Calculated properties

Crystal & Symmetry & Case & Functional & Remark & Result & experiment \\
\hline
ThCuAsO & P4/nmm & (100) surface, 3.9 Å film & PBEsol & - & surface energy per unit area 1.2 J/m^2 & - \\
UAsTe & P4/nmm & (100) surface, 6.1 Å film & SCAN+rVV10 & - & magnetic moment 0.8 μB per atom & - \\
Ni4Au3 & I4/mmm & - & PET-OMat-S (machine-learned potential) & - & lowest zone-centre optic mode frequency (negative when imaginary) 50.68 cm^-1 & - \\
Ni2Si (111) surface & Fm-3m & thickness t = 6.1 Å & vdW-DF3-opt1 & doubtful: it includes the strain energy of another functional's geometry & surface energy per unit area 1.6 J/m^2 & - \\
ordered Fe2CoSn0.5Si0.5 & P-4m2 & substitutional ruthenium on the iron site (RuFe) (13-fold site), 1 of 16 replaced & MACE-MPA-0 (machine-learned potential) & - & substitution energy -0.1 eV & - \\
BeHg3Te4 (100) surface & I-42m & thickness t = 9.4 Å & HSE06 & - & CBM depth below vacuum 4.5 eV & - \\
D022 VAl3 & I4/mmm & - & LDA & doubtful: the average over energy may be far from the value at the Fermi level itself, and can even change the other way & DOS near E_F (about ±0.4 eV) 0.310 states/eV per atom & - \\
Mg4GaSn & P4/mmm & (101) surface, 15.2 Å film & OFR2 & doubtful: it includes the strain energy of another functional's geometry & surface energy per unit area 0.6 J/m^2 & - \\
ordered In0.2Al0.8N & I-4 & - & PBEsol+D3 & - & electron band mass 0.27 mₑ & - \\
Y6GaTe5 (010) surface & C2/m & thickness t = 19.2 Å & LDA & - & work function 3.3 eV & - \\
α-GeTe & R3m & substitutional chromium on the germanium site (CrGe), doped with 3.7% chromium & r2SCAN & - & calculated widest band gap in the vicinity of the Fermi level 0.278 eV; calculated gap between the highest occupied and lowest unoccupied levels 0.000 eV & undoped GeTe (R3m): optical gap = 0.8 eV (crystalline, approximate absorption edge, probably Burstein-shifted above the true gap) \\
Hf5Si3 & P63/mcm & substitutional rhodium on the hafnium site (RhHf) (15-fold site), 1 of 20 replaced & PBEsol & - & DOS near E_F (about ±0.4 eV) 0.540 states/eV per atom & - \\